monoclinic SrAg₂Te₂ (110) surface (space group C2/c, No. 15), 9.7 Å film
functional: HISS
electron affinity: 3.18 eV

CoAsO4 (space group C2/m), sheet, 1 layer
functional: HSE06+D3
electron affinity: 5.17 eV

monoclinic TbHO₂ (010) surface, 7.3 Å film
functional: PBEsol
electron affinity: 2.42 eV

roterbärite (CuPdBiSe₃), (010) facet, 11.9 Å film
functional: HSE06
electron affinity: 4.61 eV